Crystal; System; Functional; Remark; Quadrupole coupling C_Q of ¹⁷O [MHz]
low-density amorphous InGaZnO4 (5.24 g/cm³); "O atom (bonded to 2 In and 1 Zn; 2.01 Å from the defect) at an O vacancy holding one H (charge +1; as H on metal; the missing O was bonded to 2 In, 1 Ga and 1 Zn; nearest metals Ga at 1.8 Å, Zn at 2.0 Å, In at 2.5 Å, In at 3.1 Å and In at 3.7 Å)"; LAK on r²SCAN geometries; "such values missed their lab check; a learned potential made the glass"; 4.76